transition-state theory on RPBE//r²SCAN+rVV10 gives the etch step (*Ge)SiCl3 + H2O(g) → *GeH + SiCl3(OH)(g) (H2O breaking the last Si-Ge back bond) on (111)-oriented germanium in which every top surface atom carries one H atom (cell area 1.25 nm²) (remark: r2SCAN+rVV10 missed its lab check on barriers) a log base 10 of the number of barrier crossings per second per open site from the gas at 25 °C and 1 Torr of -24.3, a log base 10 of the number of barrier crossings per second per open site from the gas at 250 °C and 1 Torr of -13.0 and a log base 10 of the number of barrier crossings per second per open site from the gas at 600 °C and 1 Torr of -6.8.
r2SCAN predicts that an extra Au atom in amorphous Zr41Si11N48 (relaxed from the largest voids, mean over sites) (remark: a learned potential made the glass) has a Bader charge of Au at the transition state of the easiest hop of -1.10 e, an atoms-in-molecules (AIM) volume of Au at the saddle of the easiest diffusion jump of 26.8 Å³, a magnetic moment of Au at the saddle point of the lowest-barrier hop of 0 μB and a shortest interatomic distance to Au at the saddle point of the minimum-barrier jump of 2.41 angstrom.
LDA predicts that strontium and tungsten co-doped tetragonal-phase HfO2 (P42/nmc), at 6.25% and 6.25% of cation sites, respectively (fully relaxed, single Hf28Sr2W2O64 SQS) (remark: not checked against measurements; the tetragonal cell is distorted, and is tetragonal only on average) has a one third of the trace of the optical dielectric tensor of 5.23.
PBEsol predicts that the band of the symmetric Ru-N stretch of N bonded to two C and two Ru (mixed with the motion of the slab's own bonds; one mode per cell) at the reacting site before the step NMe2* → MeN=CH2* + H* (earlier: NMe2 is adsorbed alone) on adsorbate-free Ru(0001) (1.0 nm² surface cell) (remark: such values missed their lab check in r2SCAN+rVV10) has an ω_harm of 316 cm⁻¹.
HISS predicts that an O vacancy with added 2 Cl near the interface of amorphous SiO2 on amorphous InGaZnO4 (1.3 Å into the amorphous InGaZnO4 from interface 1) (remark: one site in one model; includes a wider rearrangement of the stack; its depth differs with its charge; the same calculation in HSE06 missed its lab check) has a Fermi level above the amorphous InGaZnO4 VBM at which charge states +2 and 0 have equal formation energy of 2.17 eV.
harmonic transition-state theory on rev-vdW-DF2 predicts that the reaction SiI3N(C(CH3)(NCH3))(CH3)* → Me-amd* + SiI3* on Co/Si-terminated CoSi2(110) (Me-amd: N,N'-dimethylacetamidinate) (remark: this method missed its lab check on barriers; the saddle is mainly another motion than the bond's breaking; further bonds break past the saddle) has a log10 of the reverse rate coefficient in s⁻¹ per surface site at 300 °C, for unit coverages of the reacting species of -9.5 and a log10 of the reactive sticking coefficient at 300 °C of -2.6.
r2SCAN predicts that Au on N's site in VN in P-6m2 has a partial charge on gold from Bader analysis of -0.70 e, a magnetic moment on the Au atom of 0 μB, a relaxation volume of 18.2 Å³, a d_min(Au-V) of 2.30 angstrom and a d_min(Au-N) of 2.67 angstrom.
PBE0-D3(BJ)//ωB97X-D3(BJ) gives the gas-phase ligand exchange NbBr5 + SiCl4 → NbBr4Cl + SiBrCl3 (remark: not checked against measurements) an enthalpic barrier at 298 K from infinitely separated reactants along the singlet reaction path of 86.7 kJ/mol.